First-principles data

compound & case & theory & remark & result \\
\hline
pair of neutral Cd and I atoms in vacuum & lowest-lying state found, central collision (b = 0), energy in the centre-of-mass frame & scalar-relativistic LDA & not checked against measurements & minimum approach distance at an energy of 1000 eV 0.729 Å; minimum approach distance at an energy of 3000 eV 0.526 Å \\
pair of neutral B and Co atoms in vacuum & lowest-lying state found, central collision (b = 0), energy in the centre-of-mass frame & scalar-relativistic PBE0 & not checked against measurements & minimum approach distance at an energy of 1000 eV 0.3148 Å; minimum approach distance at an energy of 3000 eV 0.1939 Å \\
pair of neutral Si and Cd atoms in vacuum & lowest-lying state found, central collision (b = 0), energy in the centre-of-mass frame & scalar-relativistic Hartree-Fock & not checked against measurements & minimum approach distance at an energy of 1 eV 2.126 Å; minimum approach distance at an energy of 3 eV 1.911 Å; minimum approach distance at an energy of 10 eV 1.606 Å; minimum approach distance at an energy of 30 eV 1.308 Å; minimum approach distance at an energy of 100 eV 1.019 Å; minimum approach distance at an energy of 300 eV 0.789 Å \\
an isolated pair of neutral Cu and Cs atoms & lowest electronic state found, head-on collision, by centre-of-mass energy & scalar-relativistic ωB97M-V & not checked against measurements & minimum approach distance at an energy of 1000 eV 0.642 Å; minimum approach distance at an energy of 3000 eV 0.4588 Å \\
pair of neutral As and Cd atoms in vacuum & lowest-lying state found, central collision (b = 0), energy in the centre-of-mass frame & scalar-relativistic ωB97M-V & not checked against measurements & minimum approach distance at an energy of 1 eV 2.139 Å; minimum approach distance at an energy of 3 eV 1.918 Å; minimum approach distance at an energy of 10 eV 1.656 Å; minimum approach distance at an energy of 30 eV 1.399 Å; minimum approach distance at an energy of 100 eV 1.125 Å; minimum approach distance at an energy of 300 eV 0.894 Å \\
pair of neutral Na and V atoms in vacuum & lowest-lying state found, central collision (b = 0), energy in the centre-of-mass frame & scalar-relativistic ωB97M-V & not checked against measurements & minimum approach distance at an energy of 1000 eV 0.4111 Å; minimum approach distance at an energy of 3000 eV 0.2577 Å \\
an isolated pair of neutral Cl and Cu atoms & lowest electronic state found, head-on collision, by centre-of-mass energy & scalar-relativistic PBE0 & not checked against measurements & minimum approach distance at an energy of 1 eV 1.536 Å; minimum approach distance at an energy of 3 eV 1.474 Å; minimum approach distance at an energy of 10 eV 1.337 Å; minimum approach distance at an energy of 30 eV 1.143 Å; minimum approach distance at an energy of 100 eV 0.894 Å; minimum approach distance at an energy of 300 eV 0.691 Å \\
pair of neutral Cr and Tc atoms in vacuum & lowest-lying state found, central collision (b = 0), energy in the centre-of-mass frame & scalar-relativistic LDA & not checked against measurements & minimum approach distance at an energy of 1000 eV 0.591 Å; minimum approach distance at an energy of 3000 eV 0.4097 Å \\
pair of neutral Sr and Tl atoms in vacuum & lowest-lying state found, central collision (b = 0), energy in the centre-of-mass frame & scalar-relativistic ωB97M-V & not checked against measurements & minimum approach distance at an energy of 300 eV 0.981 Å; minimum approach distance at an energy of 1000 eV 0.729 Å; minimum approach distance at an energy of 3000 eV 0.529 Å \\
pair of neutral Rh and Pb atoms in vacuum & lowest-lying state found, central collision (b = 0), energy in the centre-of-mass frame & scalar-relativistic Hartree-Fock & not checked against measurements; lacks spin-orbit coupling, which matters here & minimum approach distance at an energy of 1 eV 2.279 Å; minimum approach distance at an energy of 3 eV 2.085 Å; minimum approach distance at an energy of 10 eV 1.824 Å; minimum approach distance at an energy of 30 eV 1.569 Å; minimum approach distance at an energy of 100 eV 1.273 Å; minimum approach distance at an energy of 300 eV 1.010 Å \\
pair of neutral O and Ar atoms in vacuum & lowest-lying state found, central collision (b = 0), energy in the centre-of-mass frame & scalar-relativistic Hartree-Fock & not checked against measurements & minimum approach distance at an energy of 1 eV 2.132 Å; minimum approach distance at an energy of 3 eV 1.804 Å; minimum approach distance at an energy of 10 eV 1.207 Å; minimum approach distance at an energy of 30 eV 0.970 Å; minimum approach distance at an energy of 100 eV 0.752 Å; minimum approach distance at an energy of 300 eV 0.557 Å \\
pair of neutral Li and Na atoms in vacuum & lowest-lying state found, central collision (b = 0), energy in the centre-of-mass frame & scalar-relativistic ωB97M-V & not checked against measurements & minimum approach distance at an energy of 1000 eV 0.1811 Å; minimum approach distance at an energy of 3000 eV 0.0927 Å \\
an isolated pair of neutral Mg and Se atoms & lowest electronic state found, head-on collision, by centre-of-mass energy & scalar-relativistic CCSD(T) & not checked against measurements & minimum approach distance at an energy of 1 eV 1.782 Å; minimum approach distance at an energy of 3 eV 1.678 Å; minimum approach distance at an energy of 10 eV 1.476 Å; minimum approach distance at an energy of 30 eV 1.210 Å; minimum approach distance at an energy of 100 eV 0.910 Å; minimum approach distance at an energy of 300 eV 0.689 Å \\
pair of neutral Mg and S atoms in vacuum & lowest-lying state found, central collision (b = 0), energy in the centre-of-mass frame & scalar-relativistic MP2 & not checked against measurements & minimum approach distance at an energy of 1000 eV 0.3881 Å; minimum approach distance at an energy of 3000 eV 0.2364 Å \\
pair of neutral Xe and Pb atoms in vacuum & lowest-lying state found, central collision (b = 0), energy in the centre-of-mass frame & scalar-relativistic r2SCAN & not checked against measurements & minimum approach distance at an energy of 300 eV 1.062 Å; minimum approach distance at an energy of 1000 eV 0.793 Å; minimum approach distance at an energy of 3000 eV 0.580 Å \\
an isolated pair of neutral Ar and Hg atoms & lowest electronic state found, head-on collision, by centre-of-mass energy & scalar-relativistic LDA & not checked against measurements & minimum approach distance at an energy of 1000 eV 0.623 Å; minimum approach distance at an energy of 3000 eV 0.4374 Å \\
pair of neutral Cr and Rh atoms in vacuum & lowest-lying state found, central collision (b = 0), energy in the centre-of-mass frame & scalar-relativistic Hartree-Fock & not checked against measurements & minimum approach distance at an energy of 3000 eV 0.4161 Å \\
pair of neutral Nb and Re atoms in vacuum & lowest-lying state found, central collision (b = 0), energy in the centre-of-mass frame & scalar-relativistic CCSD(T) & not checked against measurements; less sure, as one determinant describes the pair poorly & minimum approach distance at an energy of 300 eV 0.939 Å \\
pair of neutral S and Sr atoms in vacuum & lowest-lying state found, central collision (b = 0), energy in the centre-of-mass frame & scalar-relativistic CCSD(T) & not checked against measurements & minimum approach distance at an energy of 1000 eV 0.530 Å; minimum approach distance at an energy of 3000 eV 0.3541 Å \\
pair of neutral Pd and Ag atoms in vacuum & lowest-lying state found, central collision (b = 0), energy in the centre-of-mass frame & scalar-relativistic LDA & not checked against measurements & minimum approach distance at an energy of 1000 eV 0.700 Å; minimum approach distance at an energy of 3000 eV 0.504 Å \\
pair of neutral Na and Sc atoms in vacuum & lowest-lying state found, central collision (b = 0), energy in the centre-of-mass frame & scalar-relativistic CCSD(T) & not checked against measurements & minimum approach distance at an energy of 1 eV 2.321 Å; minimum approach distance at an energy of 3 eV 1.870 Å; minimum approach distance at an energy of 10 eV 1.485 Å; minimum approach distance at an energy of 30 eV 1.190 Å; minimum approach distance at an energy of 100 eV 0.862 Å; minimum approach distance at an energy of 300 eV 0.609 Å \\
pair of neutral Na and Cl atoms in vacuum & lowest-lying state found, central collision (b = 0), energy in the centre-of-mass frame & scalar-relativistic LDA & not checked against measurements & minimum approach distance at an energy of 1000 eV 0.3817 Å; minimum approach distance at an energy of 3000 eV 0.2333 Å \\
an isolated pair of neutral Rb and Sb atoms & lowest electronic state found, head-on collision, by centre-of-mass energy & scalar-relativistic CCSD(T) & not checked against measurements & minimum approach distance at an energy of 1 eV 2.512 Å; minimum approach distance at an energy of 3 eV 2.232 Å; minimum approach distance at an energy of 10 eV 1.872 Å; minimum approach distance at an energy of 30 eV 1.559 Å; minimum approach distance at an energy of 100 eV 1.225 Å; minimum approach distance at an energy of 300 eV 0.944 Å \\
an isolated pair of neutral V and Ga atoms & lowest electronic state found, head-on collision, by centre-of-mass energy & scalar-relativistic ωB97M-V & not checked against measurements & minimum approach distance at an energy of 1000 eV 0.528 Å; minimum approach distance at an energy of 3000 eV 0.3696 Å \\
pair of neutral H and Xe atoms in vacuum & lowest-lying state found, central collision (b = 0), energy in the centre-of-mass frame & scalar-relativistic ωB97M-V & not checked against measurements & minimum approach distance at an energy of 1 eV 1.859 Å; minimum approach distance at an energy of 3 eV 1.472 Å; minimum approach distance at an energy of 10 eV 1.118 Å; minimum approach distance at an energy of 30 eV 0.839 Å; minimum approach distance at an energy of 100 eV 0.568 Å; minimum approach distance at an energy of 300 eV 0.3684 Å \\
pair of neutral P and Ca atoms in vacuum & lowest-lying state found, central collision (b = 0), energy in the centre-of-mass frame & scalar-relativistic PBE0 & not checked against measurements & minimum approach distance at an energy of 1 eV 1.893 Å; minimum approach distance at an energy of 3 eV 1.750 Å; minimum approach distance at an energy of 10 eV 1.497 Å; minimum approach distance at an energy of 30 eV 1.223 Å; minimum approach distance at an energy of 100 eV 0.952 Å; minimum approach distance at an energy of 300 eV 0.685 Å \\
pair of neutral Te and Bi atoms in vacuum & lowest-lying state found, central collision (b = 0), energy in the centre-of-mass frame & scalar-relativistic CCSD(T) & not checked against measurements; lacks spin-orbit coupling, which matters here & minimum approach distance at an energy of 1 eV 2.094 Å; minimum approach distance at an energy of 3 eV 2.031 Å; minimum approach distance at an energy of 10 eV 1.862 Å; minimum approach distance at an energy of 30 eV 1.617 Å; minimum approach distance at an energy of 100 eV 1.318 Å \\
pair of neutral La and Au atoms in vacuum & lowest-lying state found, central collision (b = 0), energy in the centre-of-mass frame & scalar-relativistic LDA & not checked against measurements & minimum approach distance at an energy of 1000 eV 0.776 Å; minimum approach distance at an energy of 3000 eV 0.574 Å \\
pair of neutral K and Bi atoms in vacuum & lowest-lying state found, central collision (b = 0), energy in the centre-of-mass frame & scalar-relativistic CCSD(T) & not checked against measurements; lacks spin-orbit coupling, which matters here & minimum approach distance at an energy of 1 eV 2.468 Å; minimum approach distance at an energy of 3 eV 2.203 Å; minimum approach distance at an energy of 10 eV 1.836 Å; minimum approach distance at an energy of 30 eV 1.521 Å; minimum approach distance at an energy of 100 eV 1.187 Å \\
pair of neutral Ti and Ta atoms in vacuum & lowest-lying state found, central collision (b = 0), energy in the centre-of-mass frame & scalar-relativistic r2SCAN & not checked against measurements & minimum approach distance at an energy of 300 eV 0.835 Å; minimum approach distance at an energy of 1000 eV 0.618 Å; minimum approach distance at an energy of 3000 eV 0.4427 Å \\
pair of neutral Be and W atoms in vacuum & lowest-lying state found, central collision (b = 0), energy in the centre-of-mass frame & scalar-relativistic MP2 & not checked against measurements & minimum approach distance at an energy of 300 eV 0.578 Å; minimum approach distance at an energy of 1000 eV 0.3859 Å; minimum approach distance at an energy of 3000 eV 0.247 Å \\
an isolated pair of neutral Nb and Bi atoms & lowest electronic state found, head-on collision, by centre-of-mass energy & scalar-relativistic MP2 & not checked against measurements & minimum approach distance at an energy of 300 eV 1.000 Å; minimum approach distance at an energy of 1000 eV 0.747 Å; minimum approach distance at an energy of 3000 eV 0.544 Å \\